{"formula": "amorphous 4:2:3 indium-gallium-zinc oxide", "case": "O atom (neighbours Ga at 1.93 Å (which has 4 O), Zn at 1.94 Å (3 O), Zn at 2.00 Å (4 O), Zn at 2.16 Å (4 O); 2.61 Å from the defect) at an O vacancy (charge +2; the missing O was bonded to 2 In and 2 Zn; nearest metals Zn at 2.3 Å, In at 2.5 Å, Zn at 2.6 Å, In at 3.1 Å and In at 3.3 Å)", "xc": "LAK on r2SCAN geometries", "remark": "such values missed their lab check; a learned potential made the glass", "quadrupole coupling C_Q of ¹⁷O [MHz]": 1.86, "field-gradient asymmetry η": 0.59}
{"formula": "a-InGaZnO₄ model prepared by cooling at 270 K/ps", "case": "O atom (bonded to 1 In and 2 Zn; to 1 In and 3 Zn without the defect; 3.55 Å from the defect) at an O vacancy holding two H (charge +2; as one H on metal and a hydroxyl; the missing O was bonded to 2 In, 1 Ga and 1 Zn; nearest metals Ga at 1.7 Å, Zn at 2.2 Å, In at 2.3 Å, In at 2.3 Å and In at 3.7 Å)", "xc": "r2SCAN meta-GGA", "remark": "such values missed their lab check; a learned potential made the glass", "quadrupole coupling C_Q of ¹⁷O [MHz]": 4.38, "field-gradient asymmetry η": 0.81}
{"formula": "amorphous 4:1:1 indium-gallium-zinc oxide", "case": "O atom (bonded to 2 Ga and 1 Zn; 3.63 Å from the defect) at interstitial H (charge -1; as H on metal; nearest metals Zn at 1.7 Å, Ga at 1.7 Å, Zn at 2.3 Å, Zn at 2.7 Å and Ga at 3.1 Å)", "xc": "LAK on r2SCAN geometries", "remark": "such values missed their lab check; a learned potential made the glass; usually not the lowest form at this charge", "quadrupole coupling C_Q of ¹⁷O [MHz]": 5.12}
{"formula": "amorphous 1:3:2 indium-gallium-zinc oxide", "case": "O atom (bonded to 2 Ga and 1 Zn at 1.82 to 2.00 Å) (the higher in coupling of 2 such), quenched structure 1, no defects", "xc": "LAK on r2SCAN geometries", "remark": "such values missed their lab check; a learned potential made the glass", "quadrupole coupling C_Q of ¹⁷O [MHz]": 5.34}
{"formula": "amorphous 10:1:1 indium-gallium-zinc oxide", "case": "O atom (bonded to 3 In and 1 Ga; to 2 In and 1 Ga without the defect; 2.93 Å from the defect) at interstitial H (charge -1; as H on metal; nearest metals In at 1.8 Å, In at 1.9 Å, Ga at 3.1 Å, Ga at 3.3 Å and In at 3.3 Å)", "xc": "LAK on r2SCAN geometries", "remark": "such values missed their lab check; a learned potential made the glass; usually not the lowest form at this charge; includes a lasting rearrangement of the glass", "quadrupole coupling C_Q of ¹⁷O [MHz]": 3.04}
{"formula": "amorphous 2:2:1 indium-gallium-zinc oxide", "case": "O atom (bonded to 2 In, 1 Ga and 1 Zn; 3.95 Å from the defect) at interstitial H (charge -1; as a hydroxyl; nearest metals In at 2.6 Å, In at 2.6 Å, In at 2.7 Å, Ga at 2.8 Å and In at 2.8 Å)", "xc": "HSE06 on r2SCAN geometries", "remark": "such values missed their lab check; a learned potential made the glass; it may ionize in a larger cell; metals trap two of the electrons, and in HSE06 such forms are almost never as stable as charge +1", "quadrupole coupling C_Q of ¹⁷O [MHz]": -1.54}
{"formula": "amorphous 2:1:2 indium-gallium-zinc oxide", "case": "O atom (bonded to 2 In and 2 Zn; 3.14 Å from the defect) at interstitial H (charge +1; as a hydroxyl; nearest metals Ga at 2.4 Å, In at 2.4 Å, In at 2.7 Å, Zn at 2.8 Å and Zn at 3.0 Å)", "xc": "r2SCAN meta-GGA", "remark": "such values missed their lab check; a learned potential made the glass", "quadrupole coupling C_Q of ¹⁷O [MHz]": 3.51, "field-gradient asymmetry η": 0.61}
{"formula": "gallium zinc oxide (amorphous, 1 Ga per 2 Zn)", "case": "O atom (bonded to 4 Zn at 1.94 to 2.06 Å), quenched structure 2, no defects", "xc": "HSE06 on r2SCAN geometries", "remark": "such values missed their lab check; a learned potential made the glass", "quadrupole coupling C_Q of ¹⁷O [MHz]": -2.37}
{"formula": "amorphous 3:1:1 indium-gallium-zinc oxide", "case": "O atom (bonded to 2 In and 2 Ga; 3.49 Å from the defect) at an O vacancy (charge 0; the missing O was bonded to 3 In; nearest metals In at 1.9 Å, In at 1.9 Å, In at 2.0 Å, Ga at 3.5 Å and In at 3.8 Å)", "xc": "HSE06 on r2SCAN geometries", "remark": "such values missed their lab check; a learned potential made the glass", "quadrupole coupling C_Q of ¹⁷O [MHz]": 4.33}
{"formula": "indium zinc oxide (amorphous, 1 In per 1 Zn)", "case": "O atom (bonded to 4 Zn; 3.16 Å from the defect) at interstitial H (charge -1; as H on metal; nearest metals In at 1.8 Å, Zn at 2.3 Å, Zn at 2.7 Å, Zn at 2.9 Å and Zn at 3.0 Å)", "xc": "r2SCAN meta-GGA", "remark": "such values missed their lab check; a learned potential made the glass; usually not the lowest form at this charge; includes a lasting rearrangement of the glass", "quadrupole coupling C_Q of ¹⁷O [MHz]": -1.81, "field-gradient asymmetry η": 0.80}
{"formula": "indium zinc oxide (amorphous, 5 In per 1 Zn)", "case": "O atom (bonded to 3 In and 1 Zn; 3.48 Å from the defect) at interstitial H (charge -1; as H on metal; nearest metals In at 1.9 Å, In at 1.9 Å, Zn at 2.8 Å, Zn at 2.9 Å and In at 3.1 Å)", "xc": "LAK on r2SCAN geometries", "remark": "such values missed their lab check; a learned potential made the glass; usually not the lowest form at this charge; includes a lasting rearrangement of the glass", "quadrupole coupling C_Q of ¹⁷O [MHz]": -2.59}
{"formula": "amorphous 3:1:2 indium-gallium-zinc oxide", "case": "O atom (bonded to 2 In, 1 Ga and 1 Zn at 2.04 to 2.25 Å), quenched structure 7, no defects", "xc": "r2SCAN with semicore states", "remark": "such values missed their lab check; a learned potential made the glass", "quadrupole coupling C_Q of ¹⁷O [MHz]": 4.27}